{"formula": "TiFeH", "sg": "Pmma", "xc": "DFT-r2SCAN", "remark": "doubtful: the cells may be in different spin or electronic states, so their differences needn't come from the stated change", "cell volume per atom [Å³ per atom]": 9.2}
{"formula": "SrMg2Au", "sg": "Cmcm", "case": "(110) surface, 12.3 Å film", "xc": "DFT-PBEsol", "work function Φ [eV]": 3.46}
{"formula": "KYTe2", "sg": "R-3m", "case": "(10-10) facet, 7.7 Å thin film", "xc": "DFT (LDA)", "CBM depth below vacuum [eV]": 4.19}
{"formula": "LaZr8", "sg": "I4/mmm", "case": "(001) facet, 9.0 Å thin film", "xc": "r²SCAN+SOC", "remark": "doubtful", "electronic density of states near the Fermi level (within about 0.2 eV) [states/eV per atom]": 1.695}
{"formula": "Pb4Sn3S5Se2", "sg": "Cm", "case": "substitutional germanium on the tin site (site 1 of 3), substitution level 1/9", "xc": "DFT-HSE06", "remark": "doubtful: it includes the strain energy of another functional's geometry", "substitution energy E_sub [eV]": 0.51}
{"formula": "MnAu8Cu2", "sg": "C2/m", "xc": "PET-OMat-S (machine-learned potential)", "compression modulus [GPa]": 132}
{"formula": "RbKMgH4", "sg": "I4mm", "case": "neutral rubidium on the potassium site, 63-atom supercell", "xc": "DFT-r2SCAN", "theoretical max. energy gap near E_F [eV]": 3.880, "theoretical highest occupied to lowest unoccupied eigenvalue gap [eV]": 3.880}
{"formula": "ZrTaSeTe3", "sg": "P3m1", "case": "neutral Te-on-Se antisite, 24-atom cell", "xc": "r²SCAN+D3(BJ)-ATM", "electronic density of states near the Fermi level (within about 0.4 eV) [states/eV per atom]": 0.411}
{"formula": "Cu8In3Sn", "sg": "P3m1", "case": "neutral indium vacancy defect (next to 12 Cu and 4 In), 36-atom supercell", "xc": "DFT-PBEsol", "electronic density of states near the Fermi level (within about 0.4 eV) [states/eV per atom]": 0.287}
{"formula": "A15 V3Pt", "case": "substitutional molybdenum on the vanadium site, substitution level 1/24", "xc": "DFT-r2SCAN", "substitution energy E_sub [eV]": 0.55}
{"formula": "NiAg2Cu5", "sg": "Pmmm", "case": "neutral carbon in an interstitial position, 32-atom supercell", "xc": "TM", "electronic density of states near the Fermi level (within about 0.4 eV) [states/eV per atom]": 0.375}
{"formula": "Co5Si3", "sg": "Cmmm", "xc": "PET-OMat-S (machine-learned potential)", "θ_D^el [K]": 605.5}
{"formula": "L12 TiPt3", "case": "substitutional molybdenum on the platinum site, substitution level 1/24", "xc": "AM05", "remark": "doubtful: it includes the strain energy of another functional's geometry", "substitution energy E_sub [eV]": 0.77}
{"formula": "HfTaNb2C4", "sg": "R3m", "xc": "r²SCAN+SOC", "remark": "doubtful: it includes the strain energy of another functional's geometry", "heat of formation [eV/atom]": -0.83}
{"formula": "full-Heusler Co2FeAl", "case": "substitutional copper on the cobalt site, substitution level 1/16", "xc": "DFT-HSE06", "electronic density of states near the Fermi level (within about 0.4 eV) [states/eV per atom]": 0.224, "electron spin polarization in an energy window around E_F [%]": 22.06, "total spin magnetic moment of the cell [Bohr magnetons]": 42.01, "largest atomic spin magnetic moment [Bohr magnetons]": 3.217}
{"formula": "Mg6IrPd2", "sg": "P-3m1", "case": "(10-10) facet, 7.9 Å thin film", "xc": "DFT-PBEsol", "surface energy per unit area [J/m2]": 1.17}